Computed values

WMo3S8 (Pmm2) by DFT-LDA (remark: doubtful: it includes the strain energy of another functional's geometry) => E_f -1.1 eV/atom
ordered MgSe0.75Te0.25 (P3m1) by DFT (PBE) => E_f -1.1 eV/atom